Simulation summary

At the r²SCAN+rVV10 level, La6In2ON in Fm-3m, no. 225 shows an electron occupation of the 5d subshell per lanthanum atom of 1.9, a centroid of the occupied La 5d PDOS (E_F = 0) of -1.76 eV, an electron occupation of the 4f subshell per lanthanum atom of 0.1, a centroid of the occupied La 4f PDOS (E_F = 0) of -2.12 eV, an electron occupation of the 5s subshell per indium atom of 1.2 and a centroid of the occupied In 5s PDOS (E_F = 0) of -5.24 eV.
According to r²SCAN, PtAg4Au in P4/mmm, no. 123 has an electron occupation of the 5d subshell per platinum atom of 9.2, a centroid of the occupied Pt 5d PDOS (E_F = 0) of -2.42 eV, an electron occupation of the 4d subshell per silver atom of 9.9, a centroid of the occupied Ag 4d PDOS (E_F = 0) of -4.61 eV, an electron occupation of the 5d subshell per gold atom of 9.8 and a centroid of the occupied Au 5d PDOS (E_F = 0) of -4.38 eV.
According to r²SCAN, Ba2AuZnSn2 in P-6m2, no. 187 has an electron occupation of the 5s subshell per tin atom of 1.7, a centroid of the occupied Sn 5s PDOS (E_F = 0) of -6.89 eV, an electron occupation of the 5p subshell per tin atom of 3.9 and a centroid of the occupied Sn 5p PDOS (E_F = 0) of -1.51 eV.
At the r²SCAN+U level, Ce2(SeO3)3 in Pnma, no. 62 shows an electron occupation of the 5d subshell per cerium atom of 1.0, a DOS-weighted average of E − E_VBM over occupied Ce 5d states of -5.01 eV, an electron occupation of the 4f subshell per cerium atom of 1.2, a DOS-weighted average of E − E_VBM over occupied Ce 4f states of -0.23 eV, an electron occupation of the 4p subshell per selenium atom of 2.0 and a DOS-weighted average of E − E_VBM over occupied Se 4p states of -6.60 eV.
According to r²SCAN, Na2AgHgF8 in P-1, no. 2 has an electron occupation of the 4d subshell per silver atom of 8.9, a DOS-weighted average of E − E_VBM over occupied Ag 4d states of -3.49 eV, an electron occupation of the 5d subshell per mercury atom of 9.5, a DOS-weighted average of E − E_VBM over occupied Hg 5d states of -5.14 eV, an electron occupation of the 2p subshell per fluorine atom of 5.6 and a DOS-weighted average of E − E_VBM over occupied F 2p states of -2.49 eV.
At the r²SCAN level, VFeB4 in P6/mmm, no. 191 shows an electron occupation of the 3d subshell per vanadium atom of 3.9, a centroid of the occupied V 3d PDOS (E_F = 0) of -3.46 eV, an electron occupation of the 3d subshell per iron atom of 6.7, a centroid of the occupied Fe 3d PDOS (E_F = 0) of -3.09 eV, an electron occupation of the 2p subshell per boron atom of 2.6 and a centroid of the occupied B 2p PDOS (E_F = 0) of -6.29 eV.
At the r²SCAN level, tin(II) orthophosphate (Sn3(PO4)2) in P2_1/c, no. 14 shows an electron occupation of the 2p subshell per oxygen atom of 5.0 and a DOS-weighted average of E − E_VBM over occupied O 2p states of -3.75 eV.
According to r²SCAN, ScZr2 in C2/m, no. 12 has an electron occupation of the 3d subshell per scandium atom of 1.8, a centroid of the occupied Sc 3d PDOS (E_F = 0) of -1.03 eV, an electron occupation of the 4d subshell per zirconium atom of 3.1 and a centroid of the occupied Zr 4d PDOS (E_F = 0) of -1.26 eV.
At the r²SCAN level, BaAg2Au in R-3m, no. 166 shows an electron occupation of the 5p subshell per barium atom of 6.0, a centroid of the occupied Ba 5p PDOS (E_F = 0) of -14.22 eV, an electron occupation of the 4d subshell per silver atom of 9.9, a centroid of the occupied Ag 4d PDOS (E_F = 0) of -4.83 eV, an electron occupation of the 5d subshell per gold atom of 9.8 and a centroid of the occupied Au 5d PDOS (E_F = 0) of -4.20 eV.
At the r²SCAN level, MnSn2S4 in Cmmm shows an electron occupation of the 3d subshell per manganese atom of 5.2, a centroid of the occupied Mn 3d PDOS (E_F = 0) of -3.04 eV, an electron occupation of the 5s subshell per tin atom of 1.6, a centroid of the occupied Sn 5s PDOS (E_F = 0) of -6.64 eV, an electron occupation of the 5p subshell per tin atom of 1.8 and an electron occupation of the 3p subshell per sulfur atom of 4.7.
At the r²SCAN level, La2GeNbN5 in Cmc2_1, no. 36 shows an electron occupation of the 5d subshell per lanthanum atom of 1.3, a DOS-weighted average of E − E_VBM over occupied La 5d states of -2.40 eV, an electron occupation of the 4f subshell per lanthanum atom of 0.2, a DOS-weighted average of E − E_VBM over occupied La 4f states of -1.53 eV, an electron occupation of the 4s subshell per germanium atom of 0.9 and a DOS-weighted average of E − E_VBM over occupied Ge 4s states of -9.40 eV.
At the r²SCAN level, Zr2Ni3In5 in Cmc2_1, no. 36 shows an electron occupation of the 4d subshell per zirconium atom of 3.1, a centroid of the occupied Zr 4d PDOS (E_F = 0) of -2.02 eV, an electron occupation of the 3d subshell per nickel atom of 8.9, a centroid of the occupied Ni 3d PDOS (E_F = 0) of -1.87 eV, an electron occupation of the 5s subshell per indium atom of 1.1 and a centroid of the occupied In 5s PDOS (E_F = 0) of -6.12 eV.
According to r²SCAN, K3CeF8 in Pm-3m, no. 221 has an electron occupation of the 3p subshell per potassium atom of 6.0, a centroid of the occupied K 3p PDOS (E_F = 0) of -8.97 eV, an electron occupation of the 5d subshell per cerium atom of 1.1, a centroid of the occupied Ce 5d PDOS (E_F = 0) of -2.12 eV, an electron occupation of the 4f subshell per cerium atom of 0.8 and a centroid of the occupied Ce 4f PDOS (E_F = 0) of -1.07 eV.
According to r²SCAN, YCo3Si7 in R-3c, no. 167 has an electron occupation of the 4d subshell per yttrium atom of 2.4, a centroid of the occupied Y 4d PDOS (E_F = 0) of -4.10 eV, an electron occupation of the 3d subshell per cobalt atom of 8.0, a centroid of the occupied Co 3d PDOS (E_F = 0) of -2.69 eV, an electron occupation of the 3p subshell per silicon atom of 2.7 and a centroid of the occupied Si 3p PDOS (E_F = 0) of -5.16 eV.
According to r²SCAN, GeTe2F12 in Pnnm, no. 58 has an electron occupation of the 4s subshell per germanium atom of 0.5, a DOS-weighted average of E − E_VBM over occupied Ge 4s states of -7.16 eV, an electron occupation of the 4p subshell per germanium atom of 0.7, a DOS-weighted average of E − E_VBM over occupied Ge 4p states of -4.14 eV, an electron occupation of the 5s subshell per tellurium atom of 1.6 and a DOS-weighted average of E − E_VBM over occupied Te 5s states of -6.91 eV.
At the r²SCAN level, Co4PdIn5 in P4/mmm, no. 123 shows an electron occupation of the 4d subshell per palladium atom of 9.4, a centroid of the occupied Pd 4d PDOS (E_F = 0) of -3.47 eV, an electron occupation of the 3d subshell per cobalt atom of 8.0, a centroid of the occupied Co 3d PDOS (E_F = 0) of -1.89 eV, an electron occupation of the 5s subshell per indium atom of 1.0 and a centroid of the occupied In 5s PDOS (E_F = 0) of -6.76 eV.
At the r²SCAN+U level, RbNp(PO4)2 in C2/m, no. 12 shows an electron occupation of the 3p subshell per phosphorus atom of 1.0, a DOS-weighted average of E − E_VBM over occupied P 3p states of -4.72 eV, an electron occupation of the 2p subshell per oxygen atom of 4.9 and a DOS-weighted average of E − E_VBM over occupied O 2p states of -2.63 eV.
According to r²SCAN+rVV10, Tl3NpSb2Te6 in C2/m has an electron occupation of the 5s subshell per antimony atom of 1.9, a DOS-weighted average of E − E_VBM over occupied Sb 5s states of -8.84 eV, an electron occupation of the 5p subshell per antimony atom of 2.6, an electron occupation of the 5s subshell per tellurium atom of 1.7, a DOS-weighted average of E − E_VBM over occupied Te 5s states of -10.98 eV and an electron occupation of the 5p subshell per tellurium atom of 4.3.
According to r²SCAN, ScGa7 in Fm-3m, no. 225 has an electron occupation of the 3d subshell per scandium atom of 2.0, a centroid of the occupied Sc 3d PDOS (E_F = 0) of -2.20 eV, an electron occupation of the 4s subshell per gallium atom of 1.2, a centroid of the occupied Ga 4s PDOS (E_F = 0) of -5.59 eV, an electron occupation of the 4p subshell per gallium atom of 1.9 and a centroid of the occupied Ga 4p PDOS (E_F = 0) of -4.23 eV.
According to r²SCAN, gamma-cadmium(II) hydroxide has an electron occupation of the 4d subshell per cadmium atom of 10, a DOS-weighted average of E − E_VBM over occupied Cd 4d states of -5.97 eV, an electron occupation of the 2p subshell per oxygen atom of 5.2, a DOS-weighted average of E − E_VBM over occupied O 2p states of -2.68 eV, an electron occupation of the 1s subshell per hydrogen atom of 0.3 and a DOS-weighted average of E − E_VBM over occupied H 1s states of -5.30 eV.
According to r²SCAN, NbRh5Ge in P4/mmm, no. 123 has an electron occupation of the 4p subshell per germanium atom of 2.8 and a centroid of the occupied Ge 4p PDOS (E_F = 0) of -3.90 eV.
At the r²SCAN+rVV10 level, C13H16O3 in P2_1, no. 4 shows an electron occupation of the 2p subshell per carbon atom of 2.8, a DOS-weighted average of E − E_VBM over occupied C 2p states of -4.25 eV, an electron occupation of the 1s subshell per hydrogen atom of 0.7, a DOS-weighted average of E − E_VBM over occupied H 1s states of -4.83 eV, an electron occupation of the 2p subshell per oxygen atom of 4.6 and a DOS-weighted average of E − E_VBM over occupied O 2p states of -3.46 eV.
According to r²SCAN, Rb4K2In2O5 in C2/m has an electron occupation of the 4p subshell per rubidium atom of 5.9, a DOS-weighted average of E − E_VBM over occupied Rb 4p states of -11.17 eV, an electron occupation of the 3p subshell per potassium atom of 5.9, a DOS-weighted average of E − E_VBM over occupied K 3p states of -13.81 eV, an electron occupation of the 5s subshell per indium atom of 0.8 and a DOS-weighted average of E − E_VBM over occupied In 5s states of -4.46 eV.
At the r²SCAN level, SrLa2TeO7 in P2_1/c, no. 14 shows an electron occupation of the 5p subshell per tellurium atom of 1.2, a DOS-weighted average of E − E_VBM over occupied Te 5p states of -4.85 eV, an electron occupation of the 2p subshell per oxygen atom of 4.9 and a DOS-weighted average of E − E_VBM over occupied O 2p states of -1.75 eV.
According to r²SCAN, ZrPd2 in I4/mmm, no. 139 has an electron occupation of the 4d subshell per zirconium atom of 2.8, a centroid of the occupied Zr 4d PDOS (E_F = 0) of -2.47 eV, an electron occupation of the 4d subshell per palladium atom of 9.3 and a centroid of the occupied Pd 4d PDOS (E_F = 0) of -3.08 eV.
At the r²SCAN+rVV10 level, FrZnAmTe3 in Cmcm, no. 63 shows an electron occupation of the 3d subshell per zinc atom of 10, a centroid of the occupied Zn 3d PDOS (E_F = 0) of -7.06 eV, an electron occupation of the 6d subshell per americium atom of 2.1, an electron occupation of the 5f subshell per americium atom of 6.6, a centroid of the occupied Am 5f PDOS (E_F = 0) of -0.72 eV and an electron occupation of the 5s subshell per tellurium atom of 1.7.
At the r²SCAN level, Cr2MnC2 in Cmcm, no. 63 shows an electron occupation of the 3d subshell per chromium atom of 5.1, a centroid of the occupied Cr 3d PDOS (E_F = 0) of -2.99 eV, an electron occupation of the 3d subshell per manganese atom of 5.5, a centroid of the occupied Mn 3d PDOS (E_F = 0) of -3.14 eV, an electron occupation of the 2p subshell per carbon atom of 3.3 and a centroid of the occupied C 2p PDOS (E_F = 0) of -5.26 eV.
According to r²SCAN+rVV10, C24H36N2O6 in P-1 has an electron occupation of the 2p subshell per nitrogen atom of 3.9 and a DOS-weighted average of E − E_VBM over occupied N 2p states of -7.25 eV.
According to r²SCAN, Pd5Zn4In in P4/mmm, no. 123 has an electron occupation of the 5p subshell per indium atom of 2.3 and a centroid of the occupied In 5p PDOS (E_F = 0) of -3.88 eV.
At the r²SCAN level, Y2Ge2Bi in P4/mbm, no. 127 shows an electron occupation of the 6s subshell per bismuth atom of 1.8, a centroid of the occupied Bi 6s PDOS (E_F = 0) of -11.19 eV, an electron occupation of the 6p subshell per bismuth atom of 3.2 and a centroid of the occupied Bi 6p PDOS (E_F = 0) of -3.35 eV.
At the r²SCAN+rVV10 level, RbNaHfS3 in C2/c, no. 15 shows an electron occupation of the 4p subshell per rubidium atom of 6.0, a DOS-weighted average of E − E_VBM over occupied Rb 4p states of -10.00 eV, an electron occupation of the 5d subshell per hafnium atom of 2.6, an electron occupation of the 3p subshell per sulfur atom of 4.9 and a DOS-weighted average of E − E_VBM over occupied S 3p states of -1.72 eV.
According to r²SCAN, CaAuIn in P-6m2 has an electron occupation of the 5d subshell per gold atom of 9.7, a centroid of the occupied Au 5d PDOS (E_F = 0) of -4.52 eV, an electron occupation of the 5s subshell per indium atom of 1.5, a centroid of the occupied In 5s PDOS (E_F = 0) of -5.53 eV, an electron occupation of the 5p subshell per indium atom of 2.8 and a centroid of the occupied In 5p PDOS (E_F = 0) of -2.10 eV.